Ti2CoNiSi2 [Pmc21], neutral point defect Co_{Ni}, calculated in a cell of 24 atoms; r2SCAN (remark: doubtful: the average over energy may be far from the value at the Fermi level itself, and can even change the other way); density of states within about 0.4 eV of the Fermi level: 0.691 states/eV per atom
V5RuGe2 [P-4m2], Cu substituting for Ru, 1 in 4; PBEsol; density of states within about 0.4 eV of the Fermi level: 0.705 states/eV per atom
Mo6IrPt [Pm-3], point defect Fe_{Ir}, 1 in every 4 substituted; PET-OMat-S (machine-learned potential); substitution energy: 0.9 eV
Ni8P [I4/mmm], (101) surface plane, slab thickness = 9.4 Å; r2SCAN (remark: doubtful); work function: 4.6 eV
Lu4B3C4 [P2/m], neutral Lu vacancy (11-fold site), 44-atom cell, from the pure elements; r2SCAN (remark: doubtful: it includes the strain energy of another functional's geometry); defect formation energy: 6.2 eV
EuCo2P2 [I4/mmm]; r2SCAN (remark: doubtful: it relaxed to a cell whose proportions differ from the given one's by over 8%); energy of formation: -0.9 eV/atom
CeAgSi2 [Cmcm]; PBEsol; volume: 19 Å³/atom
Be2La2O5 [C2/c], point defect P_{O} (site 3 of 4), 1 in every 20 substituted; BEEF-vdW; computed widest gap near the Fermi level: 1.863 eV; computed gap between filled and empty levels: 0.711 eV
Sc2CrIr5B2 [P4/mbm], O substituting for B, 1 in 8; r2SCAN; substitution energy: 2.1 eV
Cs4Au2AsBi [Amm2], Sn substituting for Bi, 1 in 4; PBEsol; substitution energy: 0.8 eV
CdHg2S3 [Imm2]; HSE06; lattice constant a: 4.184 Å; lattice constant b: 12.54 Å; lattice constant c: 5.904 Å; density: 6.539 g/cm³; mean distance to the nearest neighbour: 2.554 Å; shortest distance between two atoms: 2.548 Å
KYO2 [P63/mmc], (11-20) surface plane, slab thickness = 3.4 Å; r2SCAN+D3(BJ); electron affinity: 1.0 eV